Computed values

Q: What does r²SCAN-D4/SMD//B3LYP-D4 give for the aqueous cleavage of the Ge-Ge bond of Ge(OGeH3)(GeH3)2-GeH3 (a cluster model of germanium under its native oxide) by OH⁻ (3 further explicit waters, etchant at 1 mol/L, direct path with no adduct) (remark: this method missed its lab check; no saddle was found, so a constrained structure stands in for it)?
A: The Gibbs free energy change from the isolated reactants to the first transition state, where the germanium–oxygen bond forms and the germanium–germanium bond breaks, at 25 °C is 78.2 kJ mol⁻¹.

Task: estimate the r²SCAN-D4/SMD//B3LYP-D4 result for the aqueous cleavage of the Ge-H bond of GeH(GeH3)2-H (a cluster model of germanium) by NH2O⁻ (3 further explicit waters, etchant at 1 mol/L, associative path) (remark: this method missed its lab check; no saddle was found, so a constrained structure stands in for it).
Answer: G_rel of the 1st TS (forming Ge–O bond, 25 °C, zero at separated reactants) 67.7 kJ mol⁻¹

Q: What does LC-ωPBE-D3(BJ)/SMD//B3LYP-D4 give for the aqueous oxidation of the Si-Si bond of SiF2-Si on an edge of a ten-atom cage cut from silicon and capped with H, as on a (100) face (a cluster model of silicon) by H2O2 with HCl (3 further explicit waters, etchant at 1 mol/L, its parts already together, multistep oxidation) (remark: this method missed its lab check; in ωB97M-V/SMD it lies below a neighboring minimum, so is no barrier from that side)?
A: The ΔG_TS1 referenced to the separate reactants (Si–O bond making and H transfer, T = 25 °C) is 55.8 kJ mol⁻¹.

Task: estimate the DLPNO-CCSD(T)/CBS//B3LYP-D4 plus ωB97M-V/SMD solvation result for the aqueous cleavage of the Si-O bond of SiH(CH3)2-OSiH3 (a cluster model of a silylated oxide or low-k film) by HF (associative attack at 1 molar etchant, with 3 more water molecules included explicitly) (remark: this method missed its lab check; in ωB97M-V/SMD it lies below a neighboring minimum, so is no barrier from that side).
Answer: first transition-state Gibbs energy referenced to infinitely separated reactants (silicon–fluorine bond formation and 2 hydrogen transfers, 25 °C) 94.7 kJ mol⁻¹